r2SCAN+rVV10 run on bilayer CuInP2Se6 finished: interlayer normal stiffness = 54.2 GPa/nm, shear stiffness Ks = 16.1 GPa/nm, vertical separation Δz from the lower layer's top atom to the upper layer's bottom atom = 3.25 angstrom
r2SCAN run on Hf₃Zr₃TaOs₂ (space group I4mm) finished: shear elastic modulus = 65 GPa, Young's modulus E = 168 GPa
r2SCAN+rVV10 run on Fm-3m BaF2(110) on F-43m ZnTe(110) finished: work of separation = 0.533 J/m², shortest interatomic distance across the interface = 2.05 angstrom, interface dipole = -2.21 eV
r2SCAN+rVV10 run on CoB(001)/TiO₂(110) (P4₂/mnm) stack finished: shortest interatomic distance across the interface = 1.39 angstrom, interface dipole = -0.265 eV
r2SCAN+rVV10 with HSE06 band edges run on Fm-3m Mg2Si(111) on R-3m RbHoO2(10-14) (remark: 4f levels left out) finished: valence band offset Ev(Mg₂Si) − Ev(RbHoO₂) = 3.84 eV, conduction band offset Ec(Mg₂Si) − Ec(RbHoO₂) = -0.689 eV
r2SCAN+rVV10 run on Sr₄Cd₄SbAs₃F₄ (space group P4mm) finished: magnetic moment = 0.00 Bohr magnetons per atom
HSE06+SOC run on junction between Ga₀.₈₁₂₅Al₀.₁₈₇₅As and In₀.₁₈₇₅Ga₀.₈₁₂₅As₀.₃₇₅P₀.₆₂₅, coherently strained to (001)-oriented GaAs finished: conduction band offset Ec(In₀.₁₈₇₅Ga₀.₈₁₂₅As₀.₃₇₅P₀.₆₂₅) − Ec(Al₀.₁₈₇₅Ga₀.₈₁₂₅As) = 0.0400 eV, valence band offset Ev(Al₀.₁₈₇₅Ga₀.₈₁₂₅As) − Ev(In₀.₁₈₇₅Ga₀.₈₁₂₅As₀.₃₇₅P₀.₆₂₅) = 0.115 eV, calculated band gap of Ga0.8125Al0.1875As = 1.53 eV, calculated band gap of In₀.₁₈₇₅Ga₀.₈₁₂₅As₀.₃₇₅P₀.₆₂₅ = 1.69 eV
r2SCAN+rVV10 with HSE06 band edges run on P63/mmc Li3P(10-10) on P43212 SiO2(100) finished: valence band offset Ev(Li₃P) − Ev(SiO₂) = 4.39 eV, conduction band offset Ec(Li₃P) − Ec(SiO₂) = -1.92 eV